Calculated properties

- NiAs-type PtSb in P63/mmc: AM05 density of states within about 0.2 eV of the Fermi energy 0.477 states/eV per atom
- AlGaP2 in P-4m2, tetragonal, (100) slab, 17.5 Å slab: PBE valence band maximum below the vacuum level 5.5 eV
- RuCoAl2 in Fm-3m, Zn substituting for Ru, 1 in 8: PET-OMat-S (machine-learned potential) substitutional energy 1.1 eV
- AuCuIn8 in C222, (010) surface, 6.0 Å film: PBE specific surface energy 0.4 J m-2
- Al2InSb3 in I-4m2, tetragonal, (100) slab, 8.9 Å slab: PBEsol conduction band minimum below the vacuum level 4.1 eV
- Pb6S5Se in P-3m1: MACE-MPA-0 (machine-learned potential) Hill shear modulus 24.32 GPa, isotropic Young's modulus in the Voigt–Reuss–Hill (VRH) scheme 62.53 GPa, stiffness matrix element C11 79.30 GPa, stiffness matrix element C12 28.32 GPa, stiffness matrix element C13 38.32 GPa, stiffness matrix element C33 69.59 GPa
- Al2AsP in P4/mmm, tetragonal: PBEsol mass density 3.898 g/cm^3, average nearest-neighbour interatomic distance 2.571 angstrom, average distance from As to its 6 nearest neighbors 2.573 angstrom, average distance from P to its 6 nearest neighbors 2.573 angstrom
- MoW in Imma, orthorhombic, (001) slab, 13.5 Å slab: r2SCAN (remark: doubtful) density of states within about 0.2 eV of the Fermi energy 0.608 states/eV per atom
- AlGa2PSb2 in P3m1, trigonal: RPBE density of states within about 0.2 eV of the Fermi energy 0.037 states/eV per atom
- lanthanum yttrium oxide (LaYO3) in P-3m1, trigonal, (11-20) slab, 7.5 Å slab: PBE valence band maximum below the vacuum level 3.8 eV
- SnSi2 in Imma, orthorhombic, (100) slab, H-terminated 4.0 Å slab: vdW-DF (remark: doubtful: it includes the strain energy of another functional's geometry) surface energy referenced to the bulk and molecular H2 0.133 J m-2
- AlB2-type titanium diboride, (11-20) slab, 9.1 Å slab: LDA density of states within about 0.2 eV of the Fermi energy 0.461 states/eV per atom
- Sn2Sb2Te5 in Cm, monoclinic, (010) slab, 12.4 Å slab: PBEsol computed minimum direct band gap 0.506 eV
- marcasite-type chromium diantimonide, (010) slab, 6.8 Å slab: PBEsol total magnetic moment per atom 1.2 Bohr magnetons per atom
- HfZrO4 in Pc: PBE cell volume per atom 11 Å³/atom
- Ni2CoFe2 in Cm, monoclinic: rev-vdW-DF2 (remark: doubtful: the average over energy may be far from the value at the Fermi level itself, and can even change the other way) density of states within about 0.4 eV of the Fermi energy 1.100 states/eV per atom